Within PBEsol, the (110) surface of cubic NiCu2 intermetallic in No. 225 (11.3 Å thin film) is found to have a workfunction of 4.89 eV. Within PBEsol, a (0001) film of rhodium silicide Rh3Si2 (thickness of about 10 Å, with substitution of the outermost Rh by Co) is found to have a workfunction of 4.56 eV. Within PBEsol, a (10-10) film of titanium molybdenum nitride TiMoN2 (thickness of about 7 Å, with substitution of the outermost N by As) is found to have a workfunction of 4.90 eV. Within r²SCAN, the L12 Fe3Pd (111) surface in No. 221 (6.5 Å thin film) is found to have a workfunction of 4.69 eV. the tetragonal tantalum titanium carbide TaTiC2 (110) surface in No. 123 (11.0 Å thin film) was studied in r²SCAN, where its workfunction equals 3.62 eV. the tetragonal SnPb2CGe2 (100) surface in No. 119 (8.3 Å thin film) was studied in rev-vdW-DF2, where its workfunction equals 4.28 eV. Within r²SCAN, a (0001) film of Pt2Ga3 intermetallic (thickness of about 10 Å, with substitution of the outermost Ga by Ge) is found to have a workfunction of 4.64 eV. the L12 Fe3Ni (111) surface in No. 221 (6.2 Å thin film) was studied in PBE, where its workfunction equals 4.79 eV. A sheet of PdPtTa4S4Se8 was studied in PBEsol (remark: doubtful), where its workfunction equals 5.36 eV. The (100) surface of CoNi3 in I4/mmm (3.5 Å film) was studied in PBEsol, where its workfunction equals 5.03 eV. Within WC, the (110) surface of tetragonal NiCuAl2 intermetallic in No. 123 (8.2 Å thin film) is found to have a workfunction of 4.77 eV. The (10-10) surface of HfZrC2 in R-3m (4.7 Å film) was studied in PBE, where its workfunction equals 3.95 eV. Within PBEsol, scandium incorporated on the zirconium sublattice (Sc_Zr) (site 1 of 2) in a sheet of hafnium zirconium tantalum sulfide HfZr2TaS8 (1/4 substitution) is found to have a workfunction of 5.38 eV. Arsenic incorporated on the selenium sublattice (As_Se) in a sheet of Ge2S3Se (1/6 substitution) was studied in PBE+D3 (remark: doubtful), where its workfunction equals 5.58 eV. Within PBE, the (001) surface of TiPtSi in Pnma (3.7 Å film) is found to have a workfunction of 3.85 eV. the Mo (001) surface (4.7 Å thin film) was studied in LDA, where its workfunction equals 4.33 eV. As measured, it has a work function of 4.5 eV (single crystal, (001) face, thermionic emission). A sheet of α-TiBr3 (layer count 1) was studied in PBE+D3(BJ), where its workfunction equals 4.96 eV. Within vdW-DF-C09, a sheet of rhombohedral ZnSiCS in No. 160 (layer count 1) (remark: doubtful) is found to have a workfunction of 3.78 eV. The (110) surface of CuSe in F-43m (7.6 Å film) was studied in r²SCAN, where its workfunction equals 5.74 eV. Within r²SCAN, the alpha-LaC2 (001) surface (6.5 Å thin film) (remark: doubtful) is found to have a workfunction of 3.83 eV. Within r²SCAN, the rhombohedral Hf2CO (10-10) surface in No. 166 (4.7 Å thin film) is found to have a workfunction of 3.78 eV. Within WC, the (001) surface of PdAu2 in I4/mmm (18.1 Å film) is found to have a workfunction of 5.25 eV. Within r²SCAN, the (110) surface of orthorhombic MnFeNi intermetallic in No. 47 (6.0 Å thin film) (remark: doubtful) is found to have a workfunction of 4.79 eV. the tetragonal lanthanum palladium germanide LaPd2Ge2 (100) surface in No. 139 (6.5 Å thin film) was studied in PBEsol, where its workfunction equals 3.98 eV. the orthorhombic cadmium zinc oxide CdZnO2 (010) surface in No. 31 (6.1 Å thin film) was studied in LDA, where its workfunction equals 6.00 eV. Within r²SCAN, iodine incorporated on the tellurium sublattice (I_Te) (3-fold site) in a sheet of GeIn2Te4 (1/16 substitution) (remark: doubtful) is found to have a workfunction of 5.08 eV. Within PBE, a (010) film of titanium germanide TiGe2 (thickness of about 11 Å, with substitution of the outermost Ge by Si) is found to have a workfunction of 4.58 eV. Within vdW-DF-C09, the rhombohedral TiNbCN (11-20) surface in No. 160 (7.7 Å thin film) is found to have a workfunction of 3.50 eV. Within PBEsol, the trigonal Te (10-11) surface in No. 152 (8.4 Å thin film) is found to have a workfunction of 5.31 eV. When Te (P3121) is measured, the work function is 4.7 eV (contact potential). The (010) surface of Nb2W3 in Fmmm (6.8 Å film) was studied in r²SCAN, where its workfunction equals 4.79 eV. Within SCAN, the W (110) surface (8.9 Å thin film) is found to have a workfunction of 4.92 eV. Experiment gives it a work function of 5.3 eV (single crystal, (110) face, approximate consensus of macroscopic specimens). Within PBE, the B31 MnP (001) surface (11.7 Å thin film) is found to have a workfunction of 4.92 eV.